diamond cubic Si, Fe<sub>i</sub>–H<sub>i</sub> center, charge +1, spin 1, about Cs symmetry, nucleus: Si with 1 H at 1.64 Å, 4 Si at 2.36 to 2.55 Å and 1 Fe at 2.44 Å, 2.44 Å from the atom with the most spin / r2SCAN on HSE06 geometries / integrated spin magnetization in the atom's Voronoi volume -0.038 electrons
monoclinic HfO2 in P21/c, P on O's site, charge +2, spin 1/2, on the O site with 3 Hf at a mean 2.08 Å, about C1 symmetry, nucleus: Hf with 6 O at 2.03 to 2.27 Å and 1 P at 2.82 Å, 2.82 Å from the atom with the most spin / PBEsol on HSE06 geometries (remark: this charge is never the stable one) / integrated spin magnetization in the atom's Voronoi volume 0.082 electrons
hafnon (HfSiO<sub>4</sub>), V<sub>O</sub>–V<sub>Si</sub> center, charge -3, spin 1/2, about Cs symmetry, nucleus: Hf with 7 O at 2.12 to 2.27 Å, with the most spin / DD-PBE0 on HSE06 geometries / integrated spin magnetization in the atom's Voronoi volume 0.460 electrons
β-Si<sub>3</sub>N<sub>4</sub>, H<sub>i</sub> defect, charge 0, spin 1/2, about C3h symmetry, nucleus: Si with 4 N at 1.73 to 1.74 Å, 3.06 Å from the atom with the most spin, mean of 6 alike / DD-PBE0 on HSE06 geometries (remark: this charge is never the stable one) / integrated spin magnetization in the atom's Voronoi volume 0.000 electrons
α-quartz SiO<sub>2</sub> in P3<sub>2</sub>21, trigonal, Hf<sub>Si</sub>–O<sub>i</sub> center, charge -1, spin 1/2, about C1 symmetry, nucleus: Si with 5 O at 1.65 to 1.79 Å, 1.79 Å from the atom with the most spin / r2SCAN on HSE06 geometries / integrated spin magnetization in the atom's Voronoi volume -0.012 electrons
4H-SiC, F<sub>C</sub>–V<sub>Si</sub> center, 4H polytype, charge 0, spin 1/2, on the hexagonal site of C and the quasi-cubic site of Si, about C1 symmetry, nucleus: Si with 4 C at 1.83 to 1.90 Å, 1.83 Å from the atom with the most spin, the 3rd highest in isotropic coupling's size of 3 such / DD-PBE0 on HSE06 geometries / integrated spin magnetization in the atom's Voronoi volume 0.014 electrons
α-Ge, B<sub>Ge</sub>–V<sub>Ge</sub> center, at the measured lattice, charge 0, spin 1/2, about Cs symmetry, nucleus: Ge with 4 Ge at 2.45 to 2.46 Å, 6.26 Å from the atom with the most spin, mean of 2 alike / PBEsol on HSE06 geometries (remark: sensitive to the k-mesh) / integrated spin magnetization in the atom's Voronoi volume 0.019 electrons
Si2N2O in Cmc21, P on Si's site, charge 0, spin 1/2, about C1 symmetry, nucleus: Si with 1 O at 1.63 Å and 3 N at 1.71 to 1.72 Å, 2.98 Å from the atom with the most spin / DD-PBE0 on HSE06 geometries (remark: this charge is never the stable one) / integrated spin magnetization in the atom's Voronoi volume 0.011 electrons